First-principles data

We ran r2SCAN on Zr3Ti3Ta2N2 in Fmmm, orthorhombic (remark: doubtful: the cell and its end members may not have kept one structure) and found that its enthalpy of mixing ΔH_mix from the Pm-3m end members Ti3TaN and Zr3TaN is 22.86 meV/atom.